With DFT-PBEsol, we obtain for Co2Pd [Immm] (+3% biaxial strain in the (001) plane, other dimensions held) an electronic density of states near the Fermi level (within about 0.2 eV) of 1.219 states/eV per atom, a mean carrier speed at the Fermi energy of 2.744 10⁵ m/s, a spin polarisation in the vicinity of the Fermi level of -76.38 %, a largest single-site spin moment (m_max) of 1.810 Bohr magnetons and a ⟨σ_∥⟩ (tension positive) of 12.93 GPa.

With DFT-PBE, we obtain for Pd3Cu3Sn2 [R3m] an electronic density of states near the Fermi level (within about 0.2 eV) of 0.339 states/eV per atom.

With DFT-PBEsol, we obtain for a sheet of VMn2SbTe5 (both in-plane lattice constants changed by +3%) an electronic density of states near the Fermi level (within about 0.2 eV) of 0.538 states/eV per atom, a spin polarisation in the vicinity of the Fermi level of 51.97 %, a largest single-site spin moment (m_max) of 4.120 Bohr magnetons, an energy relative to the unstrained structure of 8.133 meV/atom and an average in-plane stress σ_2D (+ tensile, − compressive) of 3.049 N/m.

Calculations on Ni2HgSi [P4/mmm] (at 16 GPa) with DFT-PBE yield an electronic density of states near the Fermi level (within about 0.2 eV) of 0.330 states/eV per atom and a mean carrier speed at the Fermi energy of 6.511 10⁵ m/s.

Calculations on trigonal FeNi5 intermetallic [No. 164] (uniaxial strain ∥ [0001]: +2.4%) with DFT-PBE yield an electronic density of states near the Fermi level (within about 0.2 eV) of 1.376 states/eV per atom, a spin polarisation in the vicinity of the Fermi level of -74.29 %, a largest single-site spin moment (m_max) of 2.537 Bohr magnetons, an energy relative to the unstrained structure of 5.734 meV/atom and a uniaxial stress (tension positive) of 7.228 GPa.

With DFT-PBE, we obtain for a sheet of NbOSe an electronic density of states near the Fermi level (within about 0.2 eV) of 1.215 states/eV per atom.

With DFT-PBE, we obtain for monoclinic niobium molybdenum chromium nitride NbMo2CrN4 [No. 10] (-1.5% biaxial strain parallel to (100)) an electronic density of states near the Fermi level (within about 0.2 eV) of 0.530 states/eV per atom, a spin polarisation in the vicinity of the Fermi level of -1.69 %, a largest single-site spin moment (m_max) of 0.520 Bohr magnetons, an energy relative to the unstrained structure of 9.367 meV/atom and a ⟨σ_∥⟩ (tension positive) of -9.909 GPa.

With DFT-r2SCAN, we obtain for Zr2Ti2NbN5 [Immm] (+3% biaxial strain in the (100) plane, other dimensions held) an electronic density of states near the Fermi level (within about 0.2 eV) of 0.413 states/eV per atom, an energy relative to the unstrained structure of 36.85 meV/atom and a ⟨σ_∥⟩ (tension positive) of 17.35 GPa.

With PBEsol+D3(BJ), we obtain for SrCuSb [P63/mmc] an electronic density of states near the Fermi level (within about 0.2 eV) of 0.082 states/eV per atom.

With DFT-PBEsol, we obtain for a sheet of hafnium vanadium selenide HfVSe4 an electronic density of states near the Fermi level (within about 0.2 eV) of 0.466 states/eV per atom, a spin polarisation in the vicinity of the Fermi level of 71.76 % and a largest single-site spin moment (m_max) of 1.131 Bohr magnetons.

Calculations on Au2Mg [I4/mmm] with DFT-PBEsol yield an electronic density of states near the Fermi level (within about 0.2 eV) of 0.309 states/eV per atom, a mean carrier speed at the Fermi energy of 11.14 10⁵ m/s, a Hill shear modulus of 20.06 GPa, an E_VRH of 56.87 GPa, an elastic stiffness c11 of 111.9 GPa and an elastic stiffness c12 of 111.3 GPa.

Calculations on ZrTa2TiSi4 [Pmmm] (at 6 GPa) with revPBE yield an electronic density of states near the Fermi level (within about 0.2 eV) of 0.463 states/eV per atom.

Calculations on orthorhombic Cu2GaAl3 intermetallic [No. 47] with PBE+D3(BJ) yield an electronic density of states near the Fermi level (within about 0.2 eV) of 0.303 states/eV per atom.

With DFT-PBEsol, we obtain for PdSe [P63mc] an electronic density of states near the Fermi level (within about 0.2 eV) of 0.847 states/eV per atom, a mean carrier speed at the Fermi energy of 4.667 10⁵ m/s and a relative energy vs. the P42/m polymorph of 246.0 meV/atom.

With r2SCAN+rVV10, we obtain for HfNb4C5 [R-3m] (-1.2% biaxial strain in the (0001) plane) (remark: doubtful) an electronic density of states near the Fermi level (within about 0.2 eV) of 0.256 states/eV per atom.

With DFT (LDA), we obtain for orthorhombic lithium calcium aluminum phosphide LiCaAlP2 [No. 47] ((001) in-plane biaxial strain of -2.25%, no out-of-plane cell relaxation) an electronic density of states near the Fermi level (within about 0.2 eV) of 0.450 states/eV per atom and a ⟨σ_∥⟩ (tension positive) of -2.787 GPa.